Calculations on the aqueous cleavage of the Ge-Ge bond of Ge(OH)-Ge at a corner of a ten-atom cage cut from germanium and capped with H, as on a (111) face (a cluster model of germanium) by OH⁻ (3 further explicit waters, etchant at 1 mol/L, direct path with no adduct) with ωB97M-V/SMD//B3LYP-D4 (remark: this method missed its lab check) yield a Gibbs energy of the reactant complex relative to the separated reactants (25 °C) of 14.1 kJ/mol, a Gibbs energy of the intermediate relative to the separated reactants (with the bond broken and a new group on the center, 25 °C) of 52.3 kJ/mol, a Gibbs energy of the second transition state relative to the separated reactants (H transfer, 25 °C) of 93.8 kJ/mol and a Gibbs energy of the product complex relative to the separated reactants (25 °C) of 30.5 kJ/mol.
Calculations on substitutional vanadium on the Zn site in cubic ZnS with hybrid DFT (HSE06) (remark: less sure for a partly filled d or f shell; the host's gap may be too narrow; this method missed its lab check) yield a transition level above valence band (+1/0) of 1.79 eV and a transition level below conduction band (+1/0) of 1.59 eV.